Relaxed structures from a DFT study of the reaction N-H* + N-Sn(NMe2)3* → (N)2Sn(NMe2)2* + HNMe2 (later ligand exchange; following N-H* + Sn(NMe2)4 → N-Sn(NMe2)3* + HNMe2; the grafted Sn is bonded to one NH of the surface) on β-Si3N4(0001) with 6.0 NH2 and 6.0 NH per nm²

They can include metastable forms, forms that only their symmetry keeps from distorting, and reference structures, such as a clean host or a free molecule. Many lattices were held, and may come from another functional. Learned potentials proposed many of the starting structures, and made any amorphous part.

A slab (6 C, 62 H, 72 N, 45 Si and 1 Sn atoms), relaxed in r2SCAN+rVV10 with the first 60 atoms held:
186
Lattice="13.1581 0 0 -6.5791 11.3953 0 0 0 27.5" pbc="T T F"
H 10.907 0.976 6
H 6.859 1.361 6
H 1.971 1.461 6
H 4.328 4.775 6
H 0.28 5.159 6
H 8.55 5.26 6
H -2.251 8.573 6
H 6.859 8.958 6
H 1.971 9.058 6
H 4.546 1.866 6.36
H -0.657 2.727 6.36
H 9.268 3.005 6.359
H -2.033 5.664 6.36
H 5.922 6.525 6.36
H 2.69 6.803 6.359
H 4.546 9.463 6.36
H -0.657 10.323 6.36
H -3.89 10.602 6.359
N 8.772 0 7.197
Si 10.487 0.212 7.197
Si 7.731 1.378 7.197
Si 1.52 2.207 7.197
N -0.203 2.392 7.197
N 4.609 2.426 7.197
N 8.752 2.779 7.197
N 2.193 3.798 7.197
Si 3.908 4.011 7.197
Si 1.152 5.177 7.197
Si 8.099 6.006 7.197
N -1.97 6.225 7.197
N 6.376 6.19 7.197
N 2.173 6.577 7.197
N -4.386 7.597 7.197
Si -2.672 7.809 7.197
Si 7.731 8.975 7.197
Si 1.52 9.804 7.197
N -0.203 9.989 7.197
N 4.609 10.023 7.197
N -4.406 10.375 7.197
N 4.386 0 8.649
N 10.985 1.02 8.649
N 1.97 1.372 8.649
N 6.782 1.406 8.649
Si 5.059 1.591 8.649
Si -1.152 2.42 8.649
Si 9.251 3.586 8.649
N -2.193 3.798 8.649
N 4.406 4.818 8.649
N 0.203 5.205 8.649
N 8.549 5.171 8.649
Si -1.52 5.39 8.649
Si 5.427 6.218 8.649
Si 2.672 7.384 8.649
N 4.386 7.597 8.649
N -2.173 8.617 8.649
N 1.97 8.969 8.649
N 6.782 9.003 8.649
Si 5.059 9.188 8.649
Si -1.152 10.017 8.649
Si -3.908 11.183 8.649
Si 10.493 0.2 10.1
Si 7.739 1.389 10.099
Si 1.505 2.208 10.102
N -0.219 2.393 10.095
N 4.615 2.413 10.094
N 8.76 2.792 10.093
N 2.193 3.799 10.133
Si 3.913 3.998 10.101
Si 1.159 5.189 10.102
Si 8.085 6.008 10.101
N -1.961 6.211 10.095
N 6.36 6.19 10.095
N 2.182 6.591 10.096
N -4.387 7.598 10.13
Si -2.665 7.797 10.101
Si 7.738 8.988 10.101
Si 1.505 9.804 10.103
N -0.219 9.987 10.095
N 4.617 10.009 10.095
N -4.4 10.39 10.094
N 2.193 11.394 10.127
N 6.792 1.419 11.548
N 10.991 1.003 11.551
N 1.951 1.376 11.557
Si 5.075 1.583 11.553
Si -1.163 2.408 11.557
Si 9.246 3.603 11.554
N -2.192 3.799 11.648
N 4.412 4.799 11.556
N 0.217 5.22 11.559
N 8.532 5.176 11.554
Si -1.504 5.386 11.557
Si 5.417 6.205 11.557
Si 2.669 7.402 11.555
N -2.171 8.6 11.554
N 1.949 8.972 11.561
N 6.795 9.019 11.556
Si 5.076 9.186 11.558
Si -1.165 10.004 11.556
Si -3.913 11.198 11.556
N -2.195 11.394 11.644
N 4.388 7.598 11.654
N -0.158 2.415 12.941
N 4.571 2.445 12.939
N 8.747 2.731 12.933
N 6.423 6.218 12.939
N -2.012 6.253 12.938
N 2.191 6.513 12.942
N -0.162 10.017 12.937
N 4.565 10.056 12.939
N -4.404 10.323 12.939
Si 10.473 0.233 13.014
Si 7.718 1.367 13.01
Si 1.536 2.205 13.021
Si 3.902 4.013 13.014
Si 1.145 5.155 13.02
Si 8.119 6.007 13.018
Si -2.681 7.823 13.017
Si 7.725 8.961 13.017
Si 1.532 9.822 13.021
N 8.771 0.007 13.156
N 2.196 3.794 13.183
N -4.387 7.598 13.178
H 4.169 1.813 13.631
H 9.508 2.676 13.612
H -0.508 3.076 13.634
H -2.417 5.621 13.63
H 2.98 6.407 13.584
H 6.091 6.908 13.615
H 4.154 9.427 13.628
H -3.644 10.278 13.62
H -0.52 10.67 13.634
H 1.834 7.96 14.286
N 10.878 1.136 14.424
N 6.757 1.278 14.441
N 2.101 1.374 14.428
N 4.344 4.922 14.415
N 0.152 5.103 14.435
N 8.68 5.173 14.423
N -2.244 8.716 14.432
N 6.722 8.887 14.423
N 2.055 8.953 14.417
H 8.377 4.216 14.548
H 5.325 5.133 14.54
H 1.785 0.423 14.561
H 11.847 1.321 14.64
H 6.118 2.039 14.624
H -0.489 5.873 14.577
H -1.254 8.808 14.626
H 6.057 9.635 14.57
H 10.331 0.904 15.242
H 7.34 1.064 15.246
H 2.036 1.91 15.284
H 3.918 4.603 15.276
H 0.661 4.895 15.285
H 8.622 5.701 15.283
H -2.725 8.389 15.261
H 7.213 8.656 15.277
H 4.148 7.574 15.51
Sn 1.823 9.382 16.37
C 4.205 7.5 16.598
H 3.833 6.5 16.892
H 5.271 7.537 16.874
H -1.323 9.852 16.911
N 1.867 11.361 16.942
N 0.155 8.358 17.016
H 6.363 0.293 17.069
N 3.478 8.576 17.234
H 3.961 11.268 17.208
H 1.362 6.663 17.337
H 9.809 1.476 17.469
H -0.377 6.396 17.543
H -1.877 8.285 17.501
C -1.037 8.998 17.529
C 9.668 0.394 17.612
C 7.281 0.53 17.609
H 7.373 1.626 17.632
C 0.439 7.117 17.712
H -0.948 9.339 18.576
H 7.167 0.193 18.654
H 9.65 0.211 18.7
C 3.513 8.489 18.677
H 0.546 7.238 18.805
H 3.152 7.517 19.058
H 4.54 8.621 19.052
H 2.896 9.271 19.133

A slab (6 C, 62 H, 72 N, 45 Si and 1 Sn atoms), relaxed in r2SCAN+rVV10 with the first 60 atoms held:
186
Lattice="13.1581 0 0 -6.5791 11.3953 0 0 0 27.5" pbc="T T F"
H 10.907 0.976 6
H 6.859 1.361 6
H 1.971 1.461 6
H 4.328 4.775 6
H 0.28 5.159 6
H 8.55 5.26 6
H -2.251 8.573 6
H 6.859 8.958 6
H 1.971 9.058 6
H 4.546 1.866 6.36
H -0.657 2.727 6.36
H 9.268 3.005 6.359
H -2.033 5.664 6.36
H 5.922 6.525 6.36
H 2.69 6.803 6.359
H 4.546 9.463 6.36
H -0.657 10.323 6.36
H -3.89 10.602 6.359
N 8.772 0 7.197
Si 10.487 0.212 7.197
Si 7.731 1.378 7.197
Si 1.52 2.207 7.197
N -0.203 2.392 7.197
N 4.609 2.426 7.197
N 8.752 2.779 7.197
N 2.193 3.798 7.197
Si 3.908 4.011 7.197
Si 1.152 5.177 7.197
Si 8.099 6.006 7.197
N -1.97 6.225 7.197
N 6.376 6.19 7.197
N 2.173 6.577 7.197
N -4.386 7.597 7.197
Si -2.672 7.809 7.197
Si 7.731 8.975 7.197
Si 1.52 9.804 7.197
N -0.203 9.989 7.197
N 4.609 10.023 7.197
N -4.406 10.375 7.197
N 4.386 0 8.649
N 10.985 1.02 8.649
N 1.97 1.372 8.649
N 6.782 1.406 8.649
Si 5.059 1.591 8.649
Si -1.152 2.42 8.649
Si 9.251 3.586 8.649
N -2.193 3.798 8.649
N 4.406 4.818 8.649
N 0.203 5.205 8.649
N 8.549 5.171 8.649
Si -1.52 5.39 8.649
Si 5.427 6.218 8.649
Si 2.672 7.384 8.649
N 4.386 7.597 8.649
N -2.173 8.617 8.649
N 1.97 8.969 8.649
N 6.782 9.003 8.649
Si 5.059 9.188 8.649
Si -1.152 10.017 8.649
Si -3.908 11.183 8.649
N 8.775 0.004 10.126
Si 10.497 0.202 10.101
Si 7.737 1.392 10.107
Si 1.507 2.213 10.1
N -0.217 2.4 10.093
N 4.623 2.415 10.101
N 8.757 2.795 10.101
N 2.196 3.801 10.129
Si 3.916 4 10.105
Si 1.159 5.188 10.103
Si 8.084 6.007 10.1
N -1.962 6.211 10.095
N 6.359 6.189 10.095
N 2.185 6.588 10.097
N 8.768 7.597 10.122
Si -2.671 7.793 10.096
Si 7.738 8.988 10.101
Si 1.511 9.81 10.094
N -0.215 9.991 10.083
N 4.617 10.009 10.096
N -4.404 10.394 10.095
N 11.007 1.004 11.548
N -2.186 8.608 11.54
N 1.97 8.972 11.541
Si -1.183 10.009 11.52
N 4.379 0.009 11.645
N 1.958 1.39 11.556
N 6.797 1.413 11.57
Si 5.08 1.594 11.569
Si -1.158 2.417 11.558
Si 9.239 3.605 11.566
N 4.415 4.801 11.559
N 0.22 5.221 11.56
N 8.534 5.182 11.554
Si -1.502 5.391 11.561
Si 5.421 6.205 11.56
Si 2.672 7.396 11.558
N 6.795 9.017 11.554
Si 5.077 9.18 11.556
Si -3.919 11.208 11.555
N 10.961 3.802 11.658
N 4.389 7.594 11.652
N -0.146 2.437 12.936
N 6.428 6.217 12.939
N -2.004 6.27 12.938
N -0.168 9.995 12.876
N 4.578 10.049 12.942
N -4.417 10.339 12.939
Si 10.503 0.234 13.014
Si 7.731 1.354 13.035
Si 1.547 2.228 13.017
N 4.604 2.46 12.971
N 8.722 2.745 12.959
Si 3.915 4.034 13.032
Si 1.151 5.182 13.027
Si 8.124 6.02 13.014
N 2.149 6.571 12.959
Si -2.676 7.84 13.016
Si 7.723 8.968 13.016
Si 1.524 9.796 12.983
N 2.22 11.389 13.114
N 2.206 3.817 13.178
N -4.383 7.61 13.168
H 4.167 1.835 13.649
H 9.488 2.688 13.634
H -0.485 3.12 13.615
H -2.422 5.642 13.627
H 6.08 6.885 13.628
H -3.654 10.288 13.617
H -0.579 10.577 13.599
H 2.877 6.567 13.675
H 4.199 9.423 13.65
N 10.912 1.157 14.402
N 2.117 1.394 14.424
N 4.335 4.957 14.429
N 0.147 5.096 14.433
N 8.705 5.206 14.42
N -2.278 8.745 14.43
N 6.731 8.894 14.433
H 1.793 0.443 14.549
H 11.885 1.4 14.525
N 6.981 1.091 14.568
H 8.389 4.26 14.582
H 5.318 5.129 14.591
H -0.518 5.847 14.562
N 1.888 9.259 14.581
H 6.104 9.669 14.599
H -1.327 8.935 14.715
H 6.179 1.604 14.91
H 1.447 8.387 14.867
H -2.84 8.508 15.238
H 10.46 0.921 15.285
H 2.025 1.926 15.28
H 3.875 4.654 15.278
H 0.646 4.9 15.292
H 8.673 5.759 15.267
H 7.232 8.643 15.275
Sn 1.23 10.931 15.656
H 4.757 0.197 15.935
H 4.069 9.93 15.877
H 7.799 2.69 16.014
H 5.64 3.36 16.589
H 6.631 4.836 16.64
N -0.396 10.253 16.706
C 3.906 10.324 16.88
C -1.582 11.068 16.864
N 2.842 11.32 16.883
N 7.657 2.981 16.977
C 6.491 3.833 17.086
H -2.448 10.427 17.095
H 9.049 4.603 17.167
H 4.842 10.783 17.233
H 9.722 2.961 17.276
C 8.857 3.578 17.53
H 3.691 9.466 17.541
H 5.078 0.416 17.678
H 0.799 8.867 17.741
C -0.14 9.418 17.861
H -0.943 8.675 17.987
H 6.234 3.974 18.141
C 9.105 0.331 18.246
H 8.262 1.026 18.252
H 8.778 3.625 18.623
H 9.969 0.847 18.691
H -0.073 9.987 18.805
H 2.292 10.868 18.897

A slab (4 C, 55 H, 71 N, 45 Si and 1 Sn atoms), relaxed in r2SCAN+rVV10 with the first 60 atoms held:
176
Lattice="13.1581 0 0 -6.5791 11.3953 0 0 0 27.5" pbc="T T F"
H 10.907 0.976 6
H 6.859 1.361 6
H 1.971 1.461 6
H 4.328 4.775 6
H 0.28 5.159 6
H 8.55 5.26 6
H -2.251 8.573 6
H 6.859 8.958 6
H 1.971 9.058 6
H 4.546 1.866 6.36
H -0.657 2.727 6.36
H 9.268 3.005 6.359
H -2.033 5.664 6.36
H 5.922 6.525 6.36
H 2.69 6.803 6.359
H 4.546 9.463 6.36
H -0.657 10.323 6.36
H -3.89 10.602 6.359
N 8.772 0 7.197
Si 10.487 0.212 7.197
Si 7.731 1.378 7.197
Si 1.52 2.207 7.197
N -0.203 2.392 7.197
N 4.609 2.426 7.197
N 8.752 2.779 7.197
N 2.193 3.798 7.197
Si 3.908 4.011 7.197
Si 1.152 5.177 7.197
Si 8.099 6.006 7.197
N -1.97 6.225 7.197
N 6.376 6.19 7.197
N 2.173 6.577 7.197
N -4.386 7.597 7.197
Si -2.672 7.809 7.197
Si 7.731 8.975 7.197
Si 1.52 9.804 7.197
N -0.203 9.989 7.197
N 4.609 10.023 7.197
N -4.406 10.375 7.197
N 4.386 0 8.649
N 10.985 1.02 8.649
N 1.97 1.372 8.649
N 6.782 1.406 8.649
Si 5.059 1.591 8.649
Si -1.152 2.42 8.649
Si 9.251 3.586 8.649
N -2.193 3.798 8.649
N 4.406 4.818 8.649
N 0.203 5.205 8.649
N 8.549 5.171 8.649
Si -1.52 5.39 8.649
Si 5.427 6.218 8.649
Si 2.672 7.384 8.649
N 4.386 7.597 8.649
N -2.173 8.617 8.649
N 1.97 8.969 8.649
N 6.782 9.003 8.649
Si 5.059 9.188 8.649
Si -1.152 10.017 8.649
Si -3.908 11.183 8.649
Si 10.491 0.199 10.103
Si 7.74 1.391 10.104
Si 1.502 2.208 10.1
N -0.222 2.387 10.096
N 4.619 2.416 10.09
N 8.764 2.791 10.092
N 2.194 3.796 10.124
Si 3.914 3.998 10.098
Si 1.162 5.185 10.099
Si 8.089 6.008 10.102
N -1.957 6.213 10.098
N 6.363 6.192 10.093
N 2.182 6.589 10.094
N -4.384 7.6 10.133
Si -2.662 7.796 10.105
Si 7.736 8.986 10.102
Si 1.503 9.803 10.103
N -0.223 9.993 10.097
N 4.613 10.005 10.099
N -4.402 10.387 10.092
N 2.192 11.391 10.127
Si 5.083 1.596 11.548
Si 9.258 3.607 11.549
Si -1.192 10.02 11.539
Si -3.922 11.203 11.548
N 4.372 0.015 11.627
N 10.986 0.992 11.562
N 1.939 1.371 11.551
N 6.8 1.425 11.556
Si -1.165 2.398 11.561
N -2.182 3.799 11.644
N 4.415 4.798 11.552
N 0.226 5.212 11.553
N 8.545 5.181 11.552
Si -1.492 5.385 11.559
Si 5.42 6.203 11.555
Si 2.662 7.391 11.56
N -2.16 8.599 11.563
N 1.921 8.959 11.569
N 6.793 9.017 11.559
Si 5.071 9.178 11.559
N 4.383 7.592 11.652
N -0.163 2.401 12.945
N 4.557 2.446 12.93
N 8.764 2.737 12.923
N 6.433 6.216 12.931
N -1.966 6.269 12.941
N 2.198 6.495 12.945
N 4.535 10.04 12.939
N -4.399 10.318 12.932
Si 10.453 0.224 13.028
Si 7.73 1.392 13.039
Si 1.532 2.198 13.015
Si 3.897 4.015 13.008
Si 1.144 5.141 13.02
Si 8.13 5.999 13.023
Si -2.665 7.822 13.036
Si 7.732 8.953 13.016
Si 1.503 9.816 13.021
N -0.214 10.11 12.956
N 2.197 3.78 13.159
N -4.375 7.594 13.179
N 2.172 11.392 13.159
H -0.485 10.964 13.453
H 4.132 1.814 13.609
H 9.488 2.733 13.64
H -0.509 3.077 13.628
H 2.99 6.375 13.583
H 6.085 6.877 13.625
H -3.64 10.288 13.614
H -2.257 5.643 13.69
H 4.267 9.416 13.695
H 1.922 7.938 14.318
N 10.884 1.106 14.439
N 2.103 1.368 14.424
N 4.333 4.927 14.412
N 0.171 5.007 14.439
N 8.672 5.172 14.434
N 6.734 8.9 14.428
N 6.805 1.427 14.461
H 6.033 2.07 14.537
N -2.206 8.691 14.458
N 1.626 8.899 14.48
H 1.763 0.427 14.572
H 11.855 1.317 14.617
H 8.334 4.234 14.602
H 5.318 5.116 14.55
H 6.128 9.691 14.602
H -0.275 5.834 14.829
H 6.774 0.664 15.146
H 0.711 4.58 15.185
H -2.861 8.465 15.202
Sn -0.304 8.87 15.202
H 10.377 0.859 15.278
H 2.051 1.914 15.276
H 3.898 4.61 15.269
H 8.661 5.724 15.282
H 7.219 8.626 15.273
H -2.329 11.15 15.789
N -0.367 10.611 16.308
N -0.196 7.256 16.476
H 1.901 7.29 16.547
H -2.273 7.047 16.703
C -1.666 11.152 16.66
H 5.017 0.801 16.995
C 1.051 6.896 17.109
H 1.523 10.21 17.121
H 1.162 5.798 17.163
C -1.342 6.787 17.217
H -1.327 5.687 17.309
C 0.552 10.607 17.435
H -2.168 10.601 17.477
H 7.288 0.237 17.8
H 1.128 7.273 18.144
H -1.393 7.196 18.242
H 0.193 10.005 18.289

A slab (4 C, 55 H, 71 N, 45 Si and 1 Sn atoms), relaxed in r2SCAN+rVV10 with the first 60 atoms held:
176
Lattice="13.1581 0 0 -6.5791 11.3953 0 0 0 27.5" pbc="T T F"
H 10.907 0.976 6
H 6.859 1.361 6
H 1.971 1.461 6
H 4.328 4.775 6
H 0.28 5.159 6
H 8.55 5.26 6
H -2.251 8.573 6
H 6.859 8.958 6
H 1.971 9.058 6
H 4.546 1.866 6.36
H -0.657 2.727 6.36
H 9.268 3.005 6.359
H -2.033 5.664 6.36
H 5.922 6.525 6.36
H 2.69 6.803 6.359
H 4.546 9.463 6.36
H -0.657 10.323 6.36
H -3.89 10.602 6.359
N 8.772 0 7.197
Si 10.487 0.212 7.197
Si 7.731 1.378 7.197
Si 1.52 2.207 7.197
N -0.203 2.392 7.197
N 4.609 2.426 7.197
N 8.752 2.779 7.197
N 2.193 3.798 7.197
Si 3.908 4.011 7.197
Si 1.152 5.177 7.197
Si 8.099 6.006 7.197
N -1.97 6.225 7.197
N 6.376 6.19 7.197
N 2.173 6.577 7.197
N -4.386 7.597 7.197
Si -2.672 7.809 7.197
Si 7.731 8.975 7.197
Si 1.52 9.804 7.197
N -0.203 9.989 7.197
N 4.609 10.023 7.197
N -4.406 10.375 7.197
N 4.386 0 8.649
N 10.985 1.02 8.649
N 1.97 1.372 8.649
N 6.782 1.406 8.649
Si 5.059 1.591 8.649
Si -1.152 2.42 8.649
Si 9.251 3.586 8.649
N -2.193 3.798 8.649
N 4.406 4.818 8.649
N 0.203 5.205 8.649
N 8.549 5.171 8.649
Si -1.52 5.39 8.649
Si 5.427 6.218 8.649
Si 2.672 7.384 8.649
N 4.386 7.597 8.649
N -2.173 8.617 8.649
N 1.97 8.969 8.649
N 6.782 9.003 8.649
Si 5.059 9.188 8.649
Si -1.152 10.017 8.649
Si -3.908 11.183 8.649
Si 10.491 0.199 10.103
Si 7.74 1.391 10.104
Si 1.502 2.208 10.099
N -0.222 2.387 10.096
N 4.619 2.417 10.09
N 8.765 2.791 10.092
N 2.194 3.796 10.125
Si 3.914 3.998 10.099
Si 1.162 5.186 10.1
Si 8.088 6.008 10.102
N -1.956 6.213 10.099
N 6.362 6.192 10.094
N 2.181 6.59 10.094
N -4.384 7.6 10.133
Si -2.662 7.796 10.105
Si 7.736 8.986 10.102
Si 1.503 9.803 10.104
N -0.223 9.993 10.098
N 4.613 10.005 10.099
N -4.402 10.387 10.091
N 2.192 11.391 10.127
Si 5.083 1.596 11.549
Si 9.259 3.607 11.548
Si -1.193 10.02 11.54
Si -3.922 11.203 11.548
N 4.372 0.015 11.628
N 10.987 0.991 11.561
N 1.94 1.372 11.55
N 6.8 1.426 11.556
Si -1.165 2.398 11.561
N -2.181 3.799 11.643
N 4.415 4.798 11.552
N 0.226 5.213 11.554
N 8.544 5.18 11.552
Si -1.492 5.384 11.559
Si 5.42 6.203 11.555
Si 2.661 7.392 11.561
N -2.161 8.598 11.564
N 1.919 8.96 11.571
N 6.793 9.017 11.559
Si 5.071 9.178 11.559
N 4.382 7.592 11.652
N -0.162 2.401 12.945
N 4.559 2.447 12.931
N 8.767 2.737 12.922
N 6.431 6.215 12.931
N -1.97 6.266 12.942
N 2.198 6.496 12.946
N 4.535 10.04 12.939
N -4.399 10.316 12.93
Si 10.453 0.224 13.028
Si 7.732 1.393 13.038
Si 1.533 2.198 13.015
Si 3.898 4.016 13.009
Si 1.146 5.14 13.02
Si 8.128 5.997 13.023
Si -2.667 7.82 13.036
Si 7.731 8.952 13.015
Si 1.502 9.816 13.025
N -0.216 10.111 12.957
N 2.198 3.78 13.16
N -4.378 7.592 13.179
N 2.172 11.392 13.157
H -0.487 10.966 13.451
H 4.132 1.814 13.608
H 9.493 2.731 13.638
H -0.508 3.076 13.629
H 2.99 6.379 13.585
H 6.082 6.874 13.627
H -3.641 10.287 13.612
H -2.271 5.639 13.686
H 4.269 9.417 13.696
H 1.92 7.944 14.338
N 10.885 1.107 14.438
N 2.106 1.361 14.417
N 4.33 4.928 14.414
N 0.173 5.007 14.44
N 8.67 5.17 14.435
N 6.734 8.903 14.428
N 6.812 1.436 14.463
H 6.037 2.076 14.534
N -2.21 8.688 14.458
N 1.62 8.906 14.487
H 1.765 0.419 14.562
H 11.856 1.32 14.616
H 8.336 4.229 14.595
H 5.314 5.111 14.564
H 6.129 9.695 14.601
H -0.276 5.838 14.814
H 6.772 0.665 15.138
H 0.716 4.597 15.193
H -2.866 8.467 15.203
Sn -0.312 8.878 15.206
H 10.375 0.866 15.277
H 2.073 1.899 15.273
H 3.877 4.628 15.267
H 8.641 5.719 15.284
H 7.218 8.628 15.273
H -2.325 11.184 15.714
N -0.383 10.631 16.289
H -2.25 6.848 16.526
N -0.196 7.27 16.483
C -1.679 11.204 16.597
H 1.882 7.469 16.694
H 5.017 0.861 16.899
C -1.347 6.682 17.122
H 1.49 10.24 17.143
H -1.227 5.589 17.216
H 1.232 5.904 17.222
C 1.033 6.99 17.189
H -2.206 10.69 17.423
C 0.52 10.661 17.427
H 7.267 0.304 17.75
H -1.529 7.074 18.139
H 1.011 7.34 18.236
H 0.143 10.101 18.3

A slab (4 C, 55 H, 71 N, 45 Si and 1 Sn atoms), relaxed in r2SCAN+rVV10 with the first 60 atoms held:
176
Lattice="13.1581 0 0 -6.5791 11.3953 0 0 0 27.5" pbc="T T F"
H 10.907 0.976 6
H 6.859 1.361 6
H 1.971 1.461 6
H 4.328 4.775 6
H 0.28 5.159 6
H 8.55 5.26 6
H -2.251 8.573 6
H 6.859 8.958 6
H 1.971 9.058 6
H 4.546 1.866 6.36
H -0.657 2.727 6.36
H 9.268 3.005 6.359
H -2.033 5.664 6.36
H 5.922 6.525 6.36
H 2.69 6.803 6.359
H 4.546 9.463 6.36
H -0.657 10.323 6.36
H -3.89 10.602 6.359
N 8.772 0 7.197
Si 10.487 0.212 7.197
Si 7.731 1.378 7.197
Si 1.52 2.207 7.197
N -0.203 2.392 7.197
N 4.609 2.426 7.197
N 8.752 2.779 7.197
N 2.193 3.798 7.197
Si 3.908 4.011 7.197
Si 1.152 5.177 7.197
Si 8.099 6.006 7.197
N -1.97 6.225 7.197
N 6.376 6.19 7.197
N 2.173 6.577 7.197
N -4.386 7.597 7.197
Si -2.672 7.809 7.197
Si 7.731 8.975 7.197
Si 1.52 9.804 7.197
N -0.203 9.989 7.197
N 4.609 10.023 7.197
N -4.406 10.375 7.197
N 4.386 0 8.649
N 10.985 1.02 8.649
N 1.97 1.372 8.649
N 6.782 1.406 8.649
Si 5.059 1.591 8.649
Si -1.152 2.42 8.649
Si 9.251 3.586 8.649
N -2.193 3.798 8.649
N 4.406 4.818 8.649
N 0.203 5.205 8.649
N 8.549 5.171 8.649
Si -1.52 5.39 8.649
Si 5.427 6.218 8.649
Si 2.672 7.384 8.649
N 4.386 7.597 8.649
N -2.173 8.617 8.649
N 1.97 8.969 8.649
N 6.782 9.003 8.649
Si 5.059 9.188 8.649
Si -1.152 10.017 8.649
Si -3.908 11.183 8.649
Si 10.491 0.199 10.103
Si 7.74 1.391 10.103
Si 1.502 2.208 10.099
N -0.222 2.387 10.096
N 4.619 2.416 10.09
N 8.765 2.791 10.092
N 2.194 3.796 10.125
Si 3.913 3.998 10.099
Si 1.161 5.185 10.1
Si 8.088 6.008 10.102
N -1.956 6.213 10.099
N 6.362 6.192 10.094
N 2.181 6.589 10.094
N -4.383 7.6 10.132
Si -2.662 7.796 10.104
Si 7.736 8.986 10.101
Si 1.503 9.803 10.103
N -0.223 9.993 10.098
N 4.612 10.005 10.099
N -4.402 10.387 10.091
N 2.192 11.391 10.127
Si 5.084 1.596 11.549
Si 9.259 3.607 11.549
Si -1.193 10.02 11.54
Si -3.922 11.202 11.548
N 4.372 0.015 11.629
N 10.988 0.992 11.561
N 1.94 1.371 11.55
N 6.8 1.426 11.556
Si -1.164 2.398 11.561
N -2.181 3.799 11.644
N 4.414 4.798 11.551
N 0.227 5.212 11.555
N 8.544 5.18 11.552
Si -1.491 5.385 11.56
Si 5.419 6.203 11.555
Si 2.661 7.391 11.56
N -2.162 8.599 11.562
N 1.921 8.959 11.568
N 6.792 9.016 11.558
Si 5.07 9.178 11.559
N 4.382 7.591 11.652
N -0.162 2.4 12.946
N 4.561 2.448 12.931
N 8.765 2.739 12.923
N 6.431 6.213 12.931
N -1.966 6.271 12.942
N 2.198 6.496 12.946
N 4.536 10.04 12.938
N -4.4 10.316 12.93
Si 10.455 0.225 13.027
Si 7.732 1.393 13.037
Si 1.533 2.197 13.015
Si 3.898 4.016 13.009
Si 1.145 5.14 13.023
Si 8.128 5.997 13.023
Si -2.669 7.822 13.034
Si 7.73 8.951 13.015
Si 1.505 9.817 13.021
N -0.214 10.111 12.957
N 2.199 3.779 13.159
N -4.379 7.591 13.177
N 2.173 11.393 13.153
H -0.481 10.97 13.448
H 4.135 1.814 13.608
H 9.489 2.734 13.64
H -0.509 3.075 13.63
H 2.989 6.378 13.585
H 6.082 6.872 13.627
H -3.641 10.283 13.61
H -2.248 5.647 13.696
H 4.272 9.418 13.697
H 1.923 7.943 14.328
N 10.884 1.106 14.439
N 2.109 1.358 14.414
N 4.329 4.928 14.414
N 0.177 5.005 14.445
N 8.669 5.171 14.436
N -2.215 8.7 14.449
N 6.734 8.9 14.429
N 6.809 1.422 14.46
H 6.037 2.065 14.546
N 1.624 8.905 14.481
H 1.772 0.416 14.559
H 11.855 1.317 14.619
H 8.333 4.231 14.6
H 5.312 5.111 14.564
H 6.132 9.693 14.607
H -0.252 5.835 14.85
H 6.795 0.665 15.15
H 0.714 4.561 15.183
H -2.868 8.48 15.197
Sn -0.313 8.88 15.188
H 10.374 0.859 15.277
H 2.084 1.893 15.273
H 3.877 4.624 15.267
H 8.646 5.722 15.284
H 7.22 8.62 15.271
H -2.296 11.221 15.685
N -0.382 10.614 16.303
N -0.214 7.255 16.452
H -2.288 6.972 16.612
H 1.88 7.321 16.573
C -1.682 11.19 16.59
H 5.016 0.831 16.946
C 1.021 6.955 17.141
C -1.372 6.794 17.183
H 1.449 10.153 17.217
H 1.14 5.866 17.269
H -1.313 5.707 17.357
H -2.246 10.646 17.371
C 0.476 10.586 17.475
H 7.229 0.212 17.844
H -1.485 7.273 18.173
H 1.07 7.4 18.151
H 0.053 10.002 18.313
